Calculated properties

crystal, symmetry, method, lowest optical phonon at the zone centre (negative if imaginary) [cm⁻¹]
Co2Ag, P-3m1, EAM (force field), 51.85
Tl₂Se₅, C2/m, DFT (PBEsol), 35.03
Sc₄ZrCu₅, P4/mmm, MACE-MPA-0 (machine-learned potential), 54.28
Ti₂PtAgAl₂, P-6m2, PET-OMat-S (machine-learned potential), 76.17
YSc₂In₂N₅, I4/mmm, PET-OMAD-S (machine-learned potential), 90.71
AuAg₄, R-3m, PET-OMAD-S (machine-learned potential), 42.40
TiIrCoAl, P4mm, MACE-MPA-0 (machine-learned potential), 139.5
MgIr₂Zn₆, R-3m, DFT (PBEsol), 27.70
Sr₂PdNiAs₄, Amm2, DFT (PBEsol), 73.24
RuPd₂NiGe₂, P4₂/nmc, DFT (PBEsol), 36.83
CaYCu2Ge2, P-3m1, DFT (PBEsol), 33.01
W₂RuNi₂Si₄, P3m1, DFT (PBEsol), 79.02